Crystal	Symmetry	System	Functional	Result
Y₄SiSeS₂	P2/m, no. 10	neutral sulfur vacancy defect (VS) (site 2 of 2), 32-atom simulation cell	r²SCAN+SOC	D(E) averaged from about 0.4 eV below to about 0.4 eV above EF 0.337 states/eV per atom
Y2CuGa	P4/mmm	Hg substituting for Ga, 1 in 8	BEEF-vdW	D(E) averaged from about 0.4 eV below to about 0.4 eV above EF 0.780 states/eV per atom
HfNb2V3N6	P3m1	Sb substituting for Nb (site 2 of 2), 1 in 8	hybrid DFT (HSE06)	D(E) averaged from about 0.4 eV below to about 0.4 eV above EF 0.232 states/eV per atom
gamma-Ti3O5	C2/c	Hf substituting for Ti (site 2 of 2), 1 in 12	hybrid DFT (HSE06)	D(E) averaged from about 0.4 eV below to about 0.4 eV above EF 0.204 states/eV per atom
Sc6In2O	Fm-3m	-	TM	D(E) averaged from about 0.4 eV below to about 0.4 eV above EF 1.046 states/eV per atom
Ag₃Al₅	P2/m, no. 10	neutral aluminum vacancy defect (VAl) (next to 4 Ag and 8 Al), 32-atom simulation cell	optB88-vdW	D(E) averaged from about 0.4 eV below to about 0.4 eV above EF 0.343 states/eV per atom
Ti₂Cr₂C₃N	R3̄m, no. 166	-	DFT-PBEsol	D(E) averaged from about 0.4 eV below to about 0.4 eV above EF 0.528 states/eV per atom
Zr5Ga3	I4/mcm	-	DFT-PBEsol	D(E) averaged from about 0.4 eV below to about 0.4 eV above EF 1.036 states/eV per atom; modulus of rigidity (Hill average) 53.50 GPa; E_Hill 139.4 GPa; elastic stiffness c11 219.0 GPa; elastic stiffness c12 80.59 GPa; elastic stiffness c13 70.37 GPa